AgCu2Ga (P4/mmm, no. 123), at the lattice parameters of RhCu2Ga / GGA-PBEsol (remark: doubtful: differences from other cells or methods may come from unequal k-meshes, smearings or other settings; without LO-TO splitting) / highest optical phonon frequency at Γ 256 cm^-1
YK2BiSeS3 (Pm) / r²SCAN+rVV10 (remark: doubtful) / orientationally averaged effective hole mass (harmonic average) 0.651 m₀